First-principles data

- BN (P6₃/mmc), hexagonal layered structure, (0001) plane sheared in [21̄1̄0], with the other stresses fully relaxed: r2SCAN+rVV10 separation of the boron–nitrogen neighbours most extended by the load when sheared to 0% strain 1.443 angstrom, separation of the boron–nitrogen neighbours most extended by the load when sheared to 1.4% strain 1.443 angstrom, separation of the boron–nitrogen neighbours most extended by the load when sheared to 3.5% strain 1.443 angstrom, separation of the boron–nitrogen neighbours most extended by the load when sheared to 7% strain 1.443 angstrom, separation of the boron–nitrogen neighbours most extended by the load when sheared to 8.8% strain 1.443 angstrom, separation of the boron–nitrogen neighbours most extended by the load when sheared to 10.5% strain 1.443 angstrom
- rearranged form of amorphous Si3N4 with F and NH, one impact of a neutral 50 eV Ar atom, incident at 30° from the normal, on a line that passes 1.59 Å from H 1.0 Å below the top and 1.66 Å from N 1.8 Å below the top, slab at 0 K, depths below the host's highest atom, negative above it: r2SCAN molecular dynamics (remark: the slab is thin for this impact; one trajectory, not a mean; a learned potential made the glass) projectile depth d(t = 0.8 fs) -1.99 angstrom, projectile depth d(t = 5 fs) -1.43 angstrom, projectile depth d(t = 9.2 fs) -0.86 angstrom, projectile depth d(t = 13.4 fs) -0.31 angstrom, projectile depth d(t = 17.8 fs) 0.24 angstrom, projectile depth d(t = 22.4 fs) 0.75 angstrom
- gaseous PbBr2, name: lead dibromide: binary-encounter-Bethe (BEB) theory on G0W0 levels//ωB97X-D3(BJ) (remark: not checked against measurements; too low, as an outer core shell is left out) total electron-impact ionization cross section at 10 eV 0.0286 Å², total electron-impact ionization cross section at 12 eV 1.39 Å², total electron-impact ionization cross section at 15 eV 4.14 Å², total electron-impact ionization cross section at 20 eV 7.65 Å², total electron-impact ionization cross section at 30 eV 11.5 Å², total electron-impact ionization cross section at 50 eV 13.6 Å²
- InAl3As4 (P-43m), interstitial B, an ordered alloy: r2SCAN with HSE06 band edges (remark: a lower state may be missing; a charge may not be stable) (+/0) thermodynamic transition level above the valence band edge 1.43 eV, (+/0) thermodynamic transition level below the conduction band edge 0.72 eV, (0/-) thermodynamic transition level above the valence band edge 1.52 eV, (0/-) thermodynamic transition level below the conduction band edge 0.63 eV